Simulation summary

We ran HSE06 ΔSCF on r2SCAN+rVV10 geometries on a Cl atom (bonded to B) of intact adsorbed BCl3 on bare amorphous InGaZnO4 substrate (θ = 0.86 nm⁻²) (remark: its lab check passed, but had no case like this; one small patch, and a learned potential made the glass; partly dissociated, with a bond stretched by over 18%; at best metastable, as a reacted form is lower) and found that its Cl 2p3/2 core-level binding energy (CLBE, from the surface's pre-adsorption vacuum level, aligned to one measured peak) is 205.29 eV.